harmonic transition-state theory on r²SCAN+rVV10//rev-vdW-DF2 gives the decomposition of *RuH2(PF3)4 to *RuH2(PF3)3 and *PF3 on CO-modified Ru(0001) (CO coverage 5.7 nm⁻²) (slab area 1.59 × 10⁻¹⁴ cm² per cell) (remark: the same calculation in rev-vdW-DF2 missed its lab check on clean surfaces' barriers; it may split as it lands; further bonds break past the saddle) a log10 of the forward rate constant in s⁻¹ (200 °C) of 12.5, a log10 of the forward rate constant in s⁻¹ (300 °C) of 12.6 and a log10 of the forward rate constant in s⁻¹ (400 °C) of 12.6.
harmonic transition-state theory on rev-vdW-DF2 gives the formation of Hhfac* and NH2NH* from hfac* and N2H4* on Rh(211) (Hhfac: hexafluoroacetylacetone (enol), hfac: hexafluoroacetylacetonate) (remark: this method missed its lab check on barriers; a lower minimum lies just before the saddle) a log10 of the forward rate constant in s⁻¹ (200 °C, per site at unit coverages) of 9.3, a log10 of the forward rate constant in s⁻¹ (300 °C, per site at unit coverages) of 9.8 and a log10 of the forward rate constant in s⁻¹ (400 °C, per site at unit coverages) of 10.2.
harmonic transition-state theory on optB88-vdW//rev-vdW-DF2 gives BBB(ads) → B2(ads) + B(ads) on NiSi(111) with mixed Ni/Si termination (remark: the same calculation in rev-vdW-DF2 missed its lab check on barriers; the surface itself rearranges; the saddle has no imaginary mode on a rigid slab; the barrier may be too low, as DFT didn't follow the whole path) a log10 of the forward rate constant in s⁻¹ (200 °C) of 4.4, a log10 of the forward rate constant in s⁻¹ (300 °C) of 5.9 and a log10 of the forward rate constant in s⁻¹ (400 °C) of 7.0.
harmonic transition-state theory on optB88-vdW//rev-vdW-DF2 gives the reaction IrF* → Ir* + F* on Ir(211) precovered with 5.5 F per nm² (slab area 1.09 × 10⁻¹⁴ cm² per cell) (remark: the same calculation in rev-vdW-DF2 missed its lab check on clean surfaces' barriers; the barrier may be too high, as the path starts above the reactants' lowest state; may be too fast, as any rise to the separated fragments isn't counted) a log10 of the forward rate constant in s⁻¹ (200 °C) of -4.3, a log10 of the forward rate constant in s⁻¹ (300 °C) of -1.4 and a log10 of the forward rate constant in s⁻¹ (400 °C) of 0.6.
harmonic transition-state theory on r²SCAN+rVV10//rev-vdW-DF2 gives the reaction TiCpCl2* → TiCl2* + (Cp)* on Si-terminated C49-TiSi2(021) (axes a < c < b) (remark: the same calculation in rev-vdW-DF2 missed its lab check on barriers; the surface itself rearranges; a much lower path may exist; DFT didn't follow the whole path) a log10 of the forward rate constant in s⁻¹ (200 °C) of -7.6, a log10 of the forward rate constant in s⁻¹ (300 °C) of -3.9 and a log10 of the forward rate constant in s⁻¹ (400 °C) of -1.3.
harmonic transition-state theory on rev-vdW-DF2 predicts that the reaction Mo(PhEt)2* → Mo(PhEt)* + PhEt* on Mo(321) (PhEt: ethylbenzene) (remark: this method missed its lab check on barriers; the barrier may be too low, as DFT didn't follow the whole path) has a log10 of the forward rate constant in s⁻¹ (200 °C) of 9.3, a log10 of the forward rate constant in s⁻¹ (300 °C) of 10.0, a log10 of the forward rate constant in s⁻¹ (400 °C) of 10.4, a log10 of the backward rate constant in s⁻¹ (300 °C, per site at unit coverages) of 6.1 and a log10 of the reaction probability per collision from the gas (300 °C) of 0.0.
harmonic transition-state theory on rev-vdW-DF2 gives the reaction CH2C* → CH2* + C* on N-terminated ε-TaN(10-11) (remark: this method missed its lab check on barriers) a log10 of the forward rate constant in s⁻¹ (200 °C) of -7.9, a log10 of the forward rate constant in s⁻¹ (300 °C) of -4.2, a log10 of the forward rate constant in s⁻¹ (400 °C) of -1.6 and a log10 of the backward rate constant in s⁻¹ (300 °C, per site at unit coverages) of -1.4.
harmonic transition-state theory on rev-vdW-DF2 gives scission of a ring bond in cyclo[CCHCHCHCH]*, yielding CHCHCHCHC*, on Co(0001) (remark: this method missed its lab check on barriers) a log10 of the forward rate constant in s⁻¹ (200 °C) of 8.8, a log10 of the forward rate constant in s⁻¹ (300 °C) of 9.4, a log10 of the forward rate constant in s⁻¹ (400 °C) of 9.9 and a log10 of the backward rate constant in s⁻¹ (300 °C) of 4.9.
harmonic transition-state theory on r²SCAN+rVV10//rev-vdW-DF2 predicts that the reaction Mo((CH3)3CN)2N* → Mo((CH3)3CN)N* + (CH3)3CN* on Mo/N-terminated β-Mo2N(001) (remark: the same calculation in rev-vdW-DF2 missed its lab check on barriers; the program warned about an electronic state; the saddle has no imaginary mode on a rigid slab) has a log10 of the forward rate constant in s⁻¹ (200 °C) of 2.2, a log10 of the forward rate constant in s⁻¹ (300 °C) of 4.0, a log10 of the forward rate constant in s⁻¹ (400 °C) of 5.2 and a log10 of the backward rate constant in s⁻¹ (300 °C, per site at unit coverages) of 6.5.
harmonic transition-state theory on RPBE//rev-vdW-DF2 predicts that the reaction RuO2* → RuO* + O* on Al-terminated RuAl(100) (remark: an earlier saddle may be higher; only an estimate, as no saddle converged) has a log10 of the forward rate constant in s⁻¹ (200 °C) of 4.8, a log10 of the forward rate constant in s⁻¹ (300 °C) of 6.2, a log10 of the forward rate constant in s⁻¹ (400 °C) of 7.1, a log10 of the backward rate constant in s⁻¹ (300 °C, per site at unit coverages) of 7.6 and a log10 of the reaction probability per collision from the gas (300 °C) of 0.0.